According to r2SCAN meta-GGA, tetragonal CuAg2Sn intermetallic (space group I4/mmm) has a formation energy of 0.11 eV/atom.

According to HSE06 hybrid DFT, orthorhombic CdBe2S2Se (space group Cmc21) has a formation energy of -0.97 eV/atom.